free-standing (-101) slab of monoclinic (P21/c) Hf0.5Zr0.5O2 with 8 cation layers, alternate-plane Hf/Zr ordering, 2×1 lateral supercell, bare surfaces; one-shot HSE06 on r2SCAN+rVV10 orbitals and geometries (remark: this method missed its lab check; the k-mesh can miss a band edge); ionisation energy (from the bulk band edge, mean of both faces): 7.44 eV
substrate-free HfO2 film with a thickness of 6 cation layers, cut parallel to the (100) plane of the polar Pca21 crystal, polar axis: c, supercell: 1×2 (51 Å²), surfaces: bare, defects per supercell: 2 Gd_Hf + 1 V_O, dopant position: second cation layer; one-shot HSE06 on r2SCAN+rVV10 orbitals and geometries (remark: not checked against measurements; the k-mesh can miss a band edge; 4f levels left out); ionisation energy (face near the dopants): 7.89 eV; ionisation energy (far face): 8.45 eV; electron affinity (face near the dopants): 2.88 eV; electron affinity (far face): 3.43 eV; computed band gap (counting any surface states): 5.0 eV
a free-standing (011) film of 8 cation layers cut from polar orthorhombic (Pca21) HfO2, polar axis c, with 1 × (OH⁻ added on the positive face and H⁺ added on the negative face) per 37 Å² cell; HSE06 on r2SCAN+rVV10 geometries (remark: this method missed its lab check; sensitive to the arrangement of H; the k-mesh can miss a band edge); ionisation energy (from the bulk band edge, polarization's positive face): 8.33 eV; ionisation energy (from the bulk band edge, polarization's negative face): 6.84 eV
substrate-free ZrO2 film with a thickness of 4 cation layers, cut parallel to the (111) plane of the polar Pca21 crystal, polar axis ∥ c, H2O adsorbed on both sides (4 per side per 46 Å² cell), the positive side losing 1 H⁺ per cell to the negative side; one-shot HSE06 on r2SCAN+rVV10 orbitals and geometries (remark: not checked against measurements; some molecules are loosely bound and turn easily; sensitive to the arrangement of H; the k-mesh can miss a band edge); ionisation energy (polarization's positive face): 7.09 eV; ionisation energy (polarization's negative face): 6.30 eV; electron affinity (polarization's positive face): 1.35 eV; electron affinity (polarization's negative face): 0.56 eV; computed band gap (counting any surface states): 5.7 eV
a free-standing (110) film of 4 cation layers cut from rutile (P42/mnm) TiO2, 2×1 cell, with 1 × (O replaced by 2 F) on each face per 38 Å² cell; one-shot HSE06 on r2SCAN+rVV10 orbitals and geometries (remark: not checked against measurements; the k-mesh can miss a band edge); ionisation energy (mean of both faces): 9.00 eV
a free-standing (100) film of 6 cation layers cut from polar orthorhombic (Pca21) Hf0.5Zr0.5O2, polar axis c, Hf and Zr in alternate planes, 1×2 cell, bare, doped with 1 La for Hf and 1 interstitial H per 51 Å² cell, dopants in the second cation layer at the face with the lower vacuum level before doping; one-shot HSE06 on r2SCAN+rVV10 orbitals and geometries (remark: not checked against measurements; includes a move of the H to the surface; the k-mesh can miss a band edge); ionisation energy (face with the higher vacuum level before doping): 8.36 eV; ionisation energy (face with the lower vacuum level before doping): 7.43 eV; electron affinity (face with the higher vacuum level before doping): 3.24 eV; electron affinity (face with the lower vacuum level before doping): 2.31 eV; computed band gap (counting any surface states): 5.1 eV